Ta randomly substituted for Al in nickel monoaluminide in No. 221 (6.1 per 100 lattice sites, i.e. 12% of the Al sublattice, ferromagnetic initialization, static lattice, directionally averaged) was studied in r2SCAN + Kubo-Greenwood on PBEsol geometries (remark: this functional tends to overestimate metals' moments), where its spin-up residual resistivity (spin parallel to the initial moments) equals 130 μΩ cm and its spin-down residual resistivity (spin antiparallel to the initial moments) equals 130 μΩ cm.

a-Ni48Al12N40 (liquid-quenched, ferromagnetic initialisation, clamped nuclei) was studied in PBEsol + Kubo-Greenwood (remark: this method missed its lab check on glasses; the true value may be far higher, owing to localization; some light atoms bonded to each other; partly a metal with trapped N2 molecules; its elements have begun to separate, so it may depend on the cell's size; not fully relaxed; a learned potential made the glass), where its residual resistivity of the spin channel parallel to the starting moments equals 640 μΩ cm and its residual resistivity of the spin channel antiparallel to the starting moments equals 630 μΩ cm.

Al randomly substituted for Ni in trinickel aluminide in No. 221 (12.0 per 100 lattice sites, i.e. 16% of the Ni sublattice, ferromagnetic initialization, static lattice, directionally averaged) was studied in r2SCAN + Kubo-Greenwood on PBEsol geometries (remark: spin-orbit coupling, which is left out, would probably raise it; any ferromagnetism of this host is weak, and may not be real; this functional tends to overestimate metals' moments), where its spin-up residual resistivity (spin parallel to the initial moments) equals 300 μΩ cm and its spin-down residual resistivity (spin antiparallel to the initial moments) equals 300 μΩ cm.

Within LDA + Kubo-Greenwood on PBEsol geometries, site-exchange disorder in ruthenium monoaluminide in No. 221 (LRO parameter S = 0.51 (S = 1 ordered, S = 0 random), ferromagnetic starting moments, static lattice, direction-averaged) (remark: not checked against measurements; relaxed without spin) is found to have a spin-up residual resistivity (spin parallel to the initial moments) of 450 μΩ cm and a spin-down residual resistivity (spin antiparallel to the initial moments) of 450 μΩ cm.